Simulation summary

The (0 1 0) surface of Hf2ZrIn3 in Cmmm (19.7 Å film) was studied in PBEsol (remark: doubtful), where its density of states within about 0.2 eV of the Fermi level equals 0.681 states/eV per atom.
The (0 0 1) surface of SrAg2Te2 in C2/c (10.1 Å film) was studied in HSE06, where its computed smallest direct gap equals 2.322 eV.
A neutral Zn vacancy (site 1 of 3) in Hg2Zn5Te7 in I-4m2 (28-atom cell, from the pure elements) was studied in HSE06 (remark: doubtful: it includes the strain energy of another functional's geometry), where its defect formation energy equals 3.08 eV.
Within HSE06, the (1 1 0) surface of LaZrPd2 in P4/mmm (4.7 Å film) (remark: doubtful: it includes the strain energy of another functional's geometry) is found to have a surface energy of 0.96 J/m².